When monoclinic La2Si2O7(110) surface (C2/m, no. 12) (slab thickness = 17.0 Å) is calculated with HISS, the ionization potential is 7.05 eV.